Simulation summary

## amorphous InGaZnO4 with a low mass density of 5.24 g cm⁻³, O atom (bonded to 1 In, 1 Ga and 1 Zn; to 1 In, 1 Ga and 2 Zn without the defect; 3.37 Å from the defect) at interstitial H (charge -1; as a hydroxyl; nearest metals Ga at 2.5 Å, In at 2.6 Å, In at 2.9 Å, Ga at 2.9 Å and In at 3.0 Å)
r2SCAN meta-GGA results
remark: such values missed their lab check; a learned potential made the glass; metals trap two of the electrons, and in HSE06 such forms are almost never as stable as charge +1; includes a lasting rearrangement of the glass
¹⁷O C_Q: 3.98 MHz
η_Q: 0.17